Simulation summary

[r2SCAN+rVV10] SiCl2 on α-cristobalite SiO2(101) with 4.9 single silanols per nm², undissociated, 0.61 molecules/nm² (remark: this method missed its lab check; at best metastable, as a reacted form is lower in r2SCAN+rVV10): adsorption energy, negative when adsorption is favourable = -0.87 eV